An O vacancy (charge +2; 1.8 Å into the monoclinic HfO2 from the interface; nearest its centre are O at 1.5 Å, O at 2.2 Å and Hf at 2.2 Å) in a stack of m-phase HfO₂(001) on an amorphous SiO₂ layer was studied in PBEsol on HSE06 geometries (remark: atoms' shifts narrowly missed their lab check; one small model of the interface; atoms move off their sites), where its defect-induced O 1s core-level binding-energy shift without final-state effects, for an individual atom 2.8 Å from the defect centre equals 0.48 eV, its defect-induced O 1s core-level binding-energy shift without final-state effects, for an individual atom 2.9 Å from the defect centre equals 0.55 eV, its defect-induced O 1s core-level binding-energy shift without final-state effects, for an individual atom 3.0 Å from the defect centre equals 0.60 eV, its initial-state O 1s core-level shift (CLS) in binding energy due to the defect for a single atom at 3.1 Å from its centre (lower in value of 2 inequivalent sites there) equals 0.35 eV, its defect-induced O 1s XPS binding energy shift in the initial-state approximation for the one atom of the higher-valued of 2 types located 3.1 Å from the center of the defect equals 0.49 eV and its defect-induced Si 2p core-level binding-energy shift without final-state effects, for an individual atom 3.1 Å from the defect centre equals 1.33 eV.
The reaction [C2H5O]* + Hf(NMe2)4 → NMe2* + [C2H5O]Hf(NMe2)3 (Hf(NMe2)4 = tetrakis(dimethylamido)hafnium) at a full inhibitor layer of ethanol (bound by EtOH + OH* → C2H5O* + H2O; 5.4 per nm²), less one molecule per cell, on non-crystalline Al₂O₃ with 7.2 surface OH groups per square nanometer (1.11 nm² supercell, gas pressure 10 Pa) was studied in transition-state theory on ωB97M-V//r2SCAN+rVV10 (remark: not checked against measurements; from a constrained structure, not a true saddle; one patch of a glass that a learned potential made; the separated products may be too high; the slab has a lower form; with estimated vibrations), where its log10 of the net turnover frequency in s⁻¹ at 150 °C, neglecting competing reactions equals -7.7, its log10 of the net turnover frequency in s⁻¹ at 250 °C, neglecting competing reactions equals -7.3 and its log10 of the net turnover frequency in s⁻¹ at 350 °C, neglecting competing reactions equals -7.0.
The (Mn_Ga–Hᵢ) defect complex in alpha-gallium(III) nitride (charge 0, C3v symmetry, local vibrational mode: the 2nd highest of 3, a bend or wag of H across its bond to N, 2-fold degenerate) was studied in HSE06 at r2SCAN's lattice (remark: may lie within the host's longitudinal optical band), where its harmonic wavenumber ν̃ equals 762 cm^-1.
zinc blende GaN with Mg on 4.17% of the cation sites and Si on 4.17% of the cation sites (stress-free, one quasi-random Ga44Mg2Si2N48 cell) was studied in r2SCAN+rVV10 (remark: not checked against measurements), where its a equals 4.483 angstrom.
Within DD-PBE0 on HSE06 geometries, the point defect C_O in m-zirconium oxide (charge +3, spin 1/2, on the O site with 3 Zr at a mean 2.09 Å, about C1 symmetry, nucleus: O with 4 Zr at 2.14 to 2.32 Å, 2.56 Å from the atom with the most spin) is found to have an isotropic ¹⁷O hyperfine constant A_iso of -10.8 MHz, an anisotropic ¹⁷O hyperfine coupling constant b (A∥ = a + 2b) of -2.87 MHz, a ¹⁷O NQCC of -0.97 MHz and a site spin magnetisation (Voronoi-cell integration) of 0.022 electrons.
a 4-layer stack of InSe in AbbA CaaC BccB CbbC stacking (sites lettered from the bottom, anions in capitals) was studied in r2SCAN+rVV10 (remark: not checked against measurements), where its binding energy per interface between layers equals 14.86 meV Å⁻², its electrostatic potential difference (vacuum above minus vacuum below) equals 0.9 mV and its 2D polarization P_z (+z upward, normal to the layers) equals 0.008 pC/m.
one Ti adatom on free-standing monolayer 1H-MoS₂ with a 21.8° pentagon-heptagon tilt boundary containing Mo-Mo bonds (in its adsorbed configuration) was studied in r2SCAN+rVV10 (remark: this method missed its lab check), where its distance of the atom from the monolayer mid-plane equals 1.74 angstrom.
Dicarbonyl(cyclopentadienyl)cobalt adsorbed on a full inhibitor layer of acetylacetone (enol) (bound by Hacac → C5H7O2* + ½ H2; 2.5 per nm²) on bare Ru(0001) (1.57 nm² cell) was studied in rev-vdW-DF2//r2SCAN+rVV10 (remark: not checked against measurements; it binds more strongly between the inhibitors), where its molecular adsorption energy (negative if bound) equals -0.61 eV.